Simulation summary

an isolated pair of neutral Sr and La atoms, lowest electronic state found, head-on collision, by centre-of-mass energy by scalar-relativistic CCSD(T) (remark: not checked against measurements) -> distance of closest approach at 10 eV 1.948 angstrom, distance of closest approach at 30 eV 1.626 angstrom, distance of closest approach at 100 eV 1.277 angstrom, distance of closest approach at 300 eV 0.976 angstrom, distance of closest approach at 1000 eV 0.704 angstrom
an isolated pair of neutral Si and Ga atoms, lowest electronic state found, head-on collision, by centre-of-mass energy by scalar-relativistic CCSD(T) (remark: not checked against measurements; less sure, as one determinant describes the pair poorly) -> distance of closest approach at 300 eV 0.690 angstrom
neutral N atom interacting with a neutral Ru atom in vacuum, collision: head-on, energy: CM frame, electronic state: lowest found by scalar-relativistic Hartree-Fock (remark: not checked against measurements) -> distance of closest approach at 3 eV 1.353 angstrom, distance of closest approach at 10 eV 1.174 angstrom, distance of closest approach at 30 eV 1.006 angstrom, distance of closest approach at 100 eV 0.810 angstrom, distance of closest approach at 300 eV 0.629 angstrom, distance of closest approach at 1000 eV 0.4242 angstrom
neutral Zr atom interacting with a neutral Tl atom in vacuum, collision: head-on, energy: CM frame, electronic state: lowest found by scalar-relativistic ωB97M-V (remark: not checked against measurements) -> distance of closest approach at 300 eV 0.984 angstrom, distance of closest approach at 1000 eV 0.736 angstrom, distance of closest approach at 3000 eV 0.535 angstrom
neutral Ne atom interacting with a neutral Pb atom in vacuum, collision: head-on, energy: CM frame, electronic state: lowest found by scalar-relativistic CCSD(T) (remark: not checked against measurements) -> distance of closest approach at 300 eV 0.770 angstrom, distance of closest approach at 1000 eV 0.540 angstrom, distance of closest approach at 3000 eV 0.3689 angstrom
an isolated pair of neutral Al and Tl atoms, lowest electronic state found, head-on collision, by centre-of-mass energy by scalar-relativistic PBE0 (remark: not checked against measurements; lacks spin-orbit coupling, which matters here) -> distance of closest approach at 1 eV 2.005 angstrom, distance of closest approach at 3 eV 1.861 angstrom, distance of closest approach at 10 eV 1.617 angstrom, distance of closest approach at 30 eV 1.350 angstrom, distance of closest approach at 100 eV 1.063 angstrom
an isolated pair of neutral C and F atoms, lowest electronic state found, head-on collision, by centre-of-mass energy by scalar-relativistic PBE0 (remark: not checked against measurements) -> distance of closest approach at 1000 eV 0.2289 angstrom, distance of closest approach at 3000 eV 0.1255 angstrom
neutral Xe atom interacting with a neutral Bi atom in vacuum, collision: head-on, energy: CM frame, electronic state: lowest found by scalar-relativistic PBE0 (remark: not checked against measurements; lacks spin-orbit coupling, which matters here) -> distance of closest approach at 1 eV 2.933 angstrom, distance of closest approach at 3 eV 2.426 angstrom, distance of closest approach at 10 eV 2.036 angstrom, distance of closest approach at 30 eV 1.707 angstrom, distance of closest approach at 100 eV 1.355 angstrom
neutral H atom interacting with a neutral Ta atom in vacuum, collision: head-on, energy: CM frame, electronic state: lowest found by scalar-relativistic PBE0 (remark: not checked against measurements; lacks spin-orbit coupling, which matters here) -> distance of closest approach at 1 eV 1.226 angstrom, distance of closest approach at 3 eV 1.140 angstrom, distance of closest approach at 10 eV 0.968 angstrom, distance of closest approach at 30 eV 0.764 angstrom, distance of closest approach at 100 eV 0.542 angstrom
an isolated pair of neutral Mn and Tl atoms, lowest electronic state found, head-on collision, by centre-of-mass energy by scalar-relativistic MP2 (remark: not checked against measurements; lacks spin-orbit coupling, which matters here) -> distance of closest approach at 1 eV 2.301 angstrom, distance of closest approach at 3 eV 2.055 angstrom, distance of closest approach at 10 eV 1.745 angstrom, distance of closest approach at 30 eV 1.462 angstrom, distance of closest approach at 100 eV 1.149 angstrom
neutral Na atom interacting with a neutral Pt atom in vacuum, collision: head-on, energy: CM frame, electronic state: lowest found by scalar-relativistic MP2 (remark: not checked against measurements) -> distance of closest approach at 1000 eV 0.539 angstrom
neutral Cr atom interacting with a neutral Sr atom in vacuum, collision: head-on, energy: CM frame, electronic state: lowest found by scalar-relativistic MP2 (remark: not checked against measurements) -> distance of closest approach at 1 eV 2.394 angstrom, distance of closest approach at 3 eV 2.060 angstrom, distance of closest approach at 100 eV 1.036 angstrom, distance of closest approach at 300 eV 0.806 angstrom, distance of closest approach at 1000 eV 0.574 angstrom, distance of closest approach at 3000 eV 0.3959 angstrom